Calculated properties

HSE06 gives tetragonal AgGaS₂ a theoretical band gap of 2.2 eV. When AgGaS2 (I-42d) is measured, the band gap is 2.7 eV (300 K, thermal gap).
HSE06 predicts that Sr₂PI (R3̄m) has a theoretical band gap of 2.3 eV.
r²SCAN predicts that BaAg₂Sn₂ (I4/mmm) has a theoretical band gap of 0.0 eV.
HSE06 predicts that AgIn₂Se₃I (Cm) has a theoretical band gap of 1.4 eV.